Computed values

Q: What does transition-state theory on RPBE with r2SCAN+rVV10's prefactor give for a single sodium atom on the (100) face of rhodium (remark: the same calculation in r2SCAN+rVV10 missed its lab check on barriers)?
A: The single-path hopping rate in the most favourable direction at 25 °C is 2.4e+10 s⁻¹ and the single-path hopping rate in the most favourable direction at 100 °C is 5.9e+10 s⁻¹.

Task: estimate the transition-state theory on PBEsol with r2SCAN+rVV10's prefactor result for a single Cl adatom on monolayer MoTe2 (remark: the same calculation in r2SCAN+rVV10 missed its lab check on barriers; only a scale, as the barrier is under 3 kT).
Answer: single-path hopping rate in the most favourable direction at 25 °C 3.2e+11 s⁻¹, single-path hopping rate in the most favourable direction at 100 °C 4.6e+11 s⁻¹, single-path hopping rate in the most favourable direction at 250 °C 7e+11 s⁻¹ and single-path hopping rate in the most favourable direction at 400 °C 8.8e+11 s⁻¹

Q: What does transition-state theory on RPBE with r2SCAN+rVV10's prefactor give for the W monomer on Mo(110) with a quarter of the first-layer atoms replaced by Zr (remark: not checked against measurements; the added element's arrangement is assumed)?
A: The single-path hopping rate in the most favourable direction at 25 °C is 1.7e-22 s⁻¹, the single-path hopping rate in the most favourable direction at 100 °C is 1.3e-15 s⁻¹, the single-path hopping rate in the most favourable direction at 250 °C is 9e-08 s⁻¹ and the single-path hopping rate in the most favourable direction at 400 °C is 0.0020 s⁻¹.

Q: What does transition-state theory on PBEsol with r2SCAN+rVV10's prefactor give for a single Sn adatom on Re(0001) (remark: the same calculation in r2SCAN+rVV10 missed its lab check on barriers; only a scale, as the barrier is under 3 kT)?
A: The single-path hopping rate in the most favourable direction at 250 °C is 1.1e+11 s⁻¹ and the single-path hopping rate in the most favourable direction at 400 °C is 1.9e+11 s⁻¹.

Q: What does transition-state theory on PBEsol with r2SCAN+rVV10's prefactor give for the Cu monomer on Al(111) with a quarter of the first-layer atoms replaced by Zr (remark: not checked against measurements; the adatom is metastable, as it's lower once it enters or rearranges the surface; the added element's arrangement is assumed; only a scale, as the barrier is under 3 kT)?
A: The single-path hopping rate in the most favourable direction at 250 °C is 4e+11 s⁻¹ and the single-path hopping rate in the most favourable direction at 400 °C is 6.5e+11 s⁻¹.

Task: estimate the transition-state theory on r2SCAN+rVV10 result for an adsorbed Sb monomer on ML 1T-ZrS2 (remark: this method missed its lab check on barriers; may depend on the cell and k-mesh; the prefactor is assumed, and may be tenfold off).
Answer: single-path hopping rate in the most favourable direction at 25 °C 1.3e+08 s⁻¹, single-path hopping rate in the most favourable direction at 100 °C 1.5e+09 s⁻¹, single-path hopping rate in the most favourable direction at 250 °C 2.4e+10 s⁻¹ and single-path hopping rate in the most favourable direction at 400 °C 1.2e+11 s⁻¹

Q: What does transition-state theory on rev-vdW-DF2 with r2SCAN+rVV10's prefactor give for a single H adatom on bare TaC(100) (remark: the same calculation in r2SCAN+rVV10 missed its lab check on barriers)?
A: The single-path hopping rate in the most favourable direction at 25 °C is 210 s⁻¹, the single-path hopping rate in the most favourable direction at 100 °C is 30000 s⁻¹, the single-path hopping rate in the most favourable direction at 250 °C is 8.7e+06 s⁻¹ and the single-path hopping rate in the most favourable direction at 400 °C is 2.1e+08 s⁻¹.

Q: What does transition-state theory on RPBE with PBEsol's prefactor give for a single Pb adatom on Ru(10-10) (remark: the same calculation in r2SCAN+rVV10 missed its lab check on barriers; the program warned about an electronic state; the slab's magnetism may be an artefact; only a scale, as the barrier is under 3 kT)?
A: The single-path hopping rate in the most favourable direction at 400 °C is 9.2e+10 s⁻¹.

Task: estimate the transition-state theory on r2SCAN+rVV10 result for a single O adatom on clean GaAs(110) (remark: this method missed its lab check on barriers; the saddle lies beneath the surface).
Answer: single-path hopping rate in the most favourable direction at 25 °C 2.6e-19 s⁻¹, single-path hopping rate in the most favourable direction at 100 °C 5.6e-13 s⁻¹, single-path hopping rate in the most favourable direction at 250 °C 9.4e-06 s⁻¹ and single-path hopping rate in the most favourable direction at 400 °C 0.097 s⁻¹

Q: What does transition-state theory on RPBE give for a single In adatom on Ni(111) (remark: the same calculation in r2SCAN+rVV10 missed its lab check on barriers; only a scale, as the barrier is under 3 kT)?
A: The single-path hopping rate in the most favourable direction at 25 °C is 2.7e+11 s⁻¹, the single-path hopping rate in the most favourable direction at 100 °C is 3.3e+11 s⁻¹, the single-path hopping rate in the most favourable direction at 250 °C is 4.2e+11 s⁻¹ and the single-path hopping rate in the most favourable direction at 400 °C is 4.8e+11 s⁻¹.

Task: estimate the transition-state theory on PBEsol with r2SCAN+rVV10's prefactor result for a single zirconium atom on the (100) face of silver (remark: the same calculation in r2SCAN+rVV10 missed its lab check on barriers).
Answer: single-path hopping rate in the most favourable direction at 25 °C 2.5 s⁻¹, single-path hopping rate in the most favourable direction at 100 °C 680 s⁻¹, single-path hopping rate in the most favourable direction at 250 °C 400000 s⁻¹ and single-path hopping rate in the most favourable direction at 400 °C 1.4e+07 s⁻¹

Q: What does transition-state theory on r2SCAN+rVV10 give for a single magnesium atom on the (100) face of iridium (remark: this method missed its lab check on barriers)?
A: The single-path hopping rate in the most favourable direction at 25 °C is 35 s⁻¹, the single-path hopping rate in the most favourable direction at 100 °C is 6200 s⁻¹, the single-path hopping rate in the most favourable direction at 250 °C is 2.2e+06 s⁻¹ and the single-path hopping rate in the most favourable direction at 400 °C is 5.8e+07 s⁻¹.

Q: What does transition-state theory on HSE06//r2SCAN+rVV10 with r2SCAN+rVV10's prefactor give for a single Ag adatom on a bare wurtzite ZnO (10-10) slab (remark: the same calculation in r2SCAN+rVV10 missed its lab check on barriers)?
A: The single-path hopping rate in the most favourable direction at 25 °C is 7.2e+09 s⁻¹ and the single-path hopping rate in the most favourable direction at 100 °C is 1.9e+10 s⁻¹.

Q: What does transition-state theory on r2SCAN+rVV10 give for an adsorbed W monomer on compressively strained Au(111) (1.5%, biaxial) (remark: not checked against measurements; the adatom is metastable, as it's lower once it enters or rearranges the surface; only a scale, as the barrier is under 3 kT)?
A: The single-path hopping rate in the most favourable direction at 25 °C is 1.5e+11 s⁻¹, the single-path hopping rate in the most favourable direction at 100 °C is 2.5e+11 s⁻¹, the single-path hopping rate in the most favourable direction at 250 °C is 4.3e+11 s⁻¹ and the single-path hopping rate in the most favourable direction at 400 °C is 5.9e+11 s⁻¹.

Task: estimate the transition-state theory on RPBE result for an adsorbed Ti monomer on Co(0001) stretched biaxially by 1.5% (remark: not checked against measurements).
Answer: single-path hopping rate in the most favourable direction at 25 °C 1.7e+09 s⁻¹, single-path hopping rate in the most favourable direction at 100 °C 7.8e+09 s⁻¹, single-path hopping rate in the most favourable direction at 250 °C 4.3e+10 s⁻¹ and single-path hopping rate in the most favourable direction at 400 °C 1.1e+11 s⁻¹

Q: What does transition-state theory on r2SCAN+rVV10 give for one Mg adatom on TiN(111) fully covered with NH at the bulk-continuation N sites (remark: this method missed its lab check on barriers; an idealized termination)?
A: The single-path hopping rate in the most favourable direction at 25 °C is 480 s⁻¹, the single-path hopping rate in the most favourable direction at 100 °C is 53000 s⁻¹, the single-path hopping rate in the most favourable direction at 250 °C is 1.2e+07 s⁻¹ and the single-path hopping rate in the most favourable direction at 400 °C is 2.3e+08 s⁻¹.

Task: estimate the transition-state theory on RPBE with r2SCAN+rVV10's prefactor result for a single Au adatom on Pt(111) under 1.5% of biaxial compression (remark: not checked against measurements; only a scale, as the barrier is under 3 kT).
Answer: single-path hopping rate in the most favourable direction at 400 °C 1.1e+11 s⁻¹

Task: estimate the transition-state theory on HSE06//r2SCAN+rVV10 with r2SCAN+rVV10's prefactor result for one In atom adsorbed on clean p(2×2)-reconstructed Ge(100) with asymmetric dimers (remark: the same calculation in r2SCAN+rVV10 missed its lab check on barriers; may depend on the cell and k-mesh; the prefactor is assumed, and may be tenfold off).
Answer: single-path hopping rate in the most favourable direction at 25 °C 3e+09 s⁻¹, single-path hopping rate in the most favourable direction at 100 °C 1.1e+10 s⁻¹ and single-path hopping rate in the most favourable direction at 250 °C 5.3e+10 s⁻¹

Q: What does transition-state theory on r2SCAN+rVV10 give for a single Mn adatom on bare W-terminated WC(0001) (remark: this method missed its lab check on barriers; functionals disagree on its spin; only a scale, as the barrier is under 3 kT)?
A: The single-path hopping rate in the most favourable direction at 250 °C is 1.1e+11 s⁻¹ and the single-path hopping rate in the most favourable direction at 400 °C is 1.9e+11 s⁻¹.

Q: What does transition-state theory on r2SCAN+rVV10 give for an adsorbed Al monomer on W(110) stretched biaxially by 3% (remark: not checked against measurements)?
A: The single-path hopping rate in the most favourable direction at 25 °C is 150 s⁻¹, the single-path hopping rate in the most favourable direction at 100 °C is 19000 s⁻¹, the single-path hopping rate in the most favourable direction at 250 °C is 4.9e+06 s⁻¹ and the single-path hopping rate in the most favourable direction at 400 °C is 1.1e+08 s⁻¹.

Q: What does transition-state theory on rev-vdW-DF2 with r2SCAN+rVV10's prefactor give for an adsorbed Al monomer on ML 1T-HfSe2 (remark: the same calculation in r2SCAN+rVV10 missed its lab check on barriers; only a scale, as the barrier is under 3 kT)?
A: The single-path hopping rate in the most favourable direction at 400 °C is 2.2e+11 s⁻¹.

Task: estimate the transition-state theory on HSE06//r2SCAN+rVV10 result for a single Hf adatom on monolayer 1T-SnS2 (remark: the same calculation in r2SCAN+rVV10 missed its lab check on barriers; the program warned about an electronic state; may depend on the cell and k-mesh; the prefactor is assumed, and may be tenfold off).
Answer: single-path hopping rate in the most favourable direction at 25 °C 210000 s⁻¹, single-path hopping rate in the most favourable direction at 100 °C 8.3e+06 s⁻¹, single-path hopping rate in the most favourable direction at 250 °C 6e+08 s⁻¹ and single-path hopping rate in the most favourable direction at 400 °C 6.9e+09 s⁻¹

Task: estimate the transition-state theory on PBEsol with r2SCAN+rVV10's prefactor result for a single Sn adatom on clean MgO(100) (remark: the same calculation in r2SCAN+rVV10 missed its lab check on barriers; assumes that the spin changes freely along the path).
Answer: single-path hopping rate in the most favourable direction at 25 °C 360 s⁻¹, single-path hopping rate in the most favourable direction at 100 °C 29000 s⁻¹, single-path hopping rate in the most favourable direction at 250 °C 4.3e+06 s⁻¹ and single-path hopping rate in the most favourable direction at 400 °C 6.9e+07 s⁻¹

Q: What does transition-state theory on rev-vdW-DF2 with r2SCAN+rVV10's prefactor give for O/NiSi(010) (single adatom, clean surface, Pnma setting with b shortest) (remark: the same calculation in r2SCAN+rVV10 missed its lab check on barriers; probably depends on the cell's size; the thin slab distorts; the surface is metastable, as it has a lower form)?
A: The single-path hopping rate in the most favourable direction at 25 °C is 3e-06 s⁻¹, the single-path hopping rate in the most favourable direction at 100 °C is 0.015 s⁻¹, the single-path hopping rate in the most favourable direction at 250 °C is 270 s⁻¹ and the single-path hopping rate in the most favourable direction at 400 °C is 60000 s⁻¹.